Computed values

compound; symmetry; system; theory; remark; result
TiPtCu4; No. 216; -; EAM (force field); -; K0 166 GPa
Ga5AlSb6; No. 21; -; DFT-r2SCAN; -; formation energy -0.24 eV per atom
ordered CdS0.75Te0.25; No. 8; uniaxially strained by -0.5% along [100]; N12; -; "total energy per atom referenced to zero strain 0.166 meV atom⁻¹; σ (uniaxial, tension positive) -0.249 GPa"
BeLi2Br4; No. 121; -; SCAN+rVV10; doubtful; harmonic mean of the directional hole effective masses 2.345 m₀
PbMgSnS3; No. 44; -; DFT-PBEsol; doubtful: the gap is so narrow that the bands may be inverted; harmonic mean of the directional hole effective masses 0.308 m₀
Nb2W3Mo4; P-3m1; -; DFT-HSE06; without LO-TO splitting; ω_max(Γ) 261 cm-1
Li2LaGaO4; No. 121; -; GAM; -; "harmonic mean of the directional hole effective masses 1.682 m₀; Voigt–Reuss–Hill shear modulus 40.95 GPa; polycrystalline Young's modulus (Hill) 105.9 GPa; elastic constant C11 199.8 GPa; elastic constant C12 65.73 GPa"
Mg2Zn2S3Te; No. 160; biaxially strained by -0.75% in the (0001) plane; SevenNet-l3i5 (machine-learned potential); without LO-TO splitting; ω_max(Γ) 354 cm-1
LaCu2BiO2S2; No. 99; -; DFT-r2SCAN; -; average electron effective mass 0.29 m₀
PbP; No. 12; -; rVV10; -; D(E) averaged from about 0.4 eV below to about 0.4 eV above EF 0.473 states/eV per atom
SrCa2Ga3; No. 123; -; MS-B86bl; doubtful; D(E) averaged from about 0.2 eV below to about 0.2 eV above EF 0.570 states/eV per atom
ScTiNi2; P4/mmm; -; PET-OMat-S (machine-learned potential); -; "Voigt–Reuss–Hill shear modulus 42.04 GPa; polycrystalline Young's modulus (Hill) 113.1 GPa; elastic constant C11 170.0 GPa; elastic constant C12 100.7 GPa; elastic constant C13 95.82 GPa; elastic constant C33 175.7 GPa"
Ga2Se2Te; I41md; +0.5% uniaxial strain along [001]; DFT-PBEsol; -; "lowest ω_opt(Γ) (< 0 if imaginary) 38.57 cm-1; average electronic part of the relative permittivity 7.310; direction-averaged n(0) 2.704; linear birefringence (e-ray index minus o-ray index) -0.119"
CsLiSe; No. 129; -; SCAN; doubtful; average electron effective mass 0.66 m₀
Hg4SSeTe2; No. 121; uniaxially strained by -1.2% along [110]; Stillinger-Weber (force field); -; volume 29.9 Å3/atom
ZrRuNiMg; F-43m; on the lattice of ZrRuNiIn; DFT-PBEsol; -; "D(E) averaged from about 0.2 eV below to about 0.2 eV above EF 0.377 states/eV per atom; avg. Fermi velocity vF 3.331 10⁵ m/s; product of resistivity and electron mean free path, averaged over directions 26.27 10⁻¹⁶ Ω m²"
AuIn4AlTe8; No. 111; -; optB88-vdW; -; volume 35.7 Å3/atom
MoSi2-type Ti2Pd; I4/mmm; -; DFT-PBEsol; -; lowest ω_opt(Γ) (< 0 if imaginary) 157.1 cm-1
Pt2CdGa; P4/mmm; -; HISS+SOC; -; calculated Eg 0.00 eV
SbNbO4; Cmc21; -0.8% biaxial strain in the (001) plane; PET-MAD-S 1.6+D3(BJ) (machine-learned potential); -; "total energy per atom referenced to zero strain 1.272 meV atom⁻¹; half-trace of the in-plane stress tensor (compression negative) -1.848 GPa"
PtCu3Ag2; No. 164; -; MACE-MPA-0 (machine-learned potential); -; K0 127 GPa
Na2GaAlO4; No. 82; -; DFT-HSE06; -; "unit cell dimension a 5.070 angstrom; c lattice constant 7.853 angstrom; density 3.400 g/cm³; mean distance to the closest neighbouring atom 1.919 angstrom"
Ga3AlBAs5; No. 160; -; DFT-PBEsol; -; "elastic constant C44 41.54 GPa; νH 0.252; Vickers hardness (empirical model) 6.876 GPa; polycrystalline longitudinal sound velocity 5.272 km/s; isotropic aggregate VS 3.035 km/s; Debye temperature ΘD from the average sound velocity 364.4 K"
KRbLaYTe4; No. 10; biaxially strained by -1.6% in the (001) plane; DFT-HSE06; -; calculated Eg 1.99 eV
SnMoS2Se2; No. 156; -; r2SCAN+rVV10; -; formation energy -0.47 eV per atom
TaSTe; No. 216; -; DFT-r2SCAN; without LO-TO splitting; ω_max(Γ) 389 cm-1
tungsten digermanide (WGe2); No. 139; uniaxially strained by -0.75% along [100]; DFT-HSE06; without LO-TO splitting; ω_max(Γ) 283 cm-1
Cs2MoOF5; No. 107; biaxially strained by -2.4% in the (001) plane; DFT (LDA); -; total magnetic moment per atom 0.11 μ_B/atom
Ca2CdTe2S; No. 71; using the Ca2MgTe2S cell parameters; DFT-r2SCAN; without LO-TO splitting; ω_max(Γ) 247 cm-1
Cd4SnTe5; R3m; on the lattice of Cd4ZnTe5; DFT-HSE06; -; calculated Eg 1.20 eV
MgZn5O6; No. 164; at 3 GPa; r2SCAN+D3(BJ)-ATM; -; volume 9.4 Å3/atom
Ge3Ga3Sb3SeS2; No. 157; -; HISS; -; calculated Eg 1.09 eV